The A-type step on the (111) surface of cubic Co (cobalt) (space group Fm-3m, #225) (no reconstruction, monolayer-high, from the (223) vicinal surface with 9.9 Å wide terraces) was studied in LDA on rescaled PBEsol geometries (remark: the same calculation in r2SCAN+rVV10 missed its lab check), where its ledge formation energy per edge repeat unit equals 565 meV and its step energy per unit length equals 233.3 meV/Å.
The step running along the [1-10] direction on the (110) facet of MoSi2 (molybdenum disilicide) (C11b structure, unreconstructed single-layer step on the vicinal (3 3 -2) surface, 11.7 Å terraces, second-lowest-energy edge termination (PBEsol, midway chemical potentials), least-coordinated atom Si with 5 neighbours, stoichiometric) was studied in RPBE on rescaled PBEsol geometries (remark: the same calculation in r2SCAN+rVV10 missed its lab check), where its ledge formation energy per edge repeat unit equals 552 meV and its step energy per unit length equals 120.9 meV/Å.
Within LDA on rescaled PBEsol geometries, the step along [001] on the (110) surface of WSi2 (C11b structure, unreconstructed, one layer high, from the vicinal (320) surface with terraces 11.3 Å wide) (remark: the same calculation in r2SCAN+rVV10 missed its lab check) is found to have a ledge formation energy per edge repeat unit of 1141 meV and a step energy per unit length of 146.4 meV/Å.
The step running along the [-111] direction on the (211) facet of cubic W (tungsten) (space group Im-3m, #229) (no reconstruction, monolayer-high, from the (523) vicinal surface with 11.2 Å wide terraces) was studied in LDA on rescaled PBEsol geometries (remark: the same calculation in r2SCAN+rVV10 missed its lab check; not converged with the slab's thickness or the k-mesh), where its ledge formation energy per edge repeat unit equals 182 meV and its step energy per unit length equals 66.7 meV/Å.
Within r2SCAN+rVV10 on rescaled PBEsol geometries, the loosely packed step along the [11-2] direction on the (111) facet of NiSi2 (nickel disilicide) (CaF2-type, no reconstruction, vicinal (375) with 9.5 Å wide terraces ending in a complete Si-Ni-Si trilayer, step one trilayer high, lowest-energy edge (PBEsol, mid-range μ), minimum edge CN = 5 on Si, +1 Si per period vs. bulk plus terraces) (remark: this method missed its lab check) is found to have a formation energy per step period at the center of the chemical potential range bounded by the pure elements of 1266 meV, a step energy per unit length at chemical potentials midway between the pure-element limits of 192.2 meV/Å, an E_step per period (Ni-rich, μ_Ni = μ of pure Ni) of 1537 meV and an E_step per period (Si-rich, μ_Si = μ of pure Si) of 994 meV.
The loosely packed step along the [11-2] direction on the (111) facet of cubic Pt (platinum) (space group Fm-3m, #225) (no reconstruction, monolayer-high, from the (243) vicinal surface with 8.3 Å wide terraces) was studied in RPBE on rescaled PBEsol geometries (remark: the same calculation in r2SCAN+rVV10 missed its lab check), where its ledge formation energy per edge repeat unit equals 559 meV and its step energy per unit length equals 114.4 meV/Å.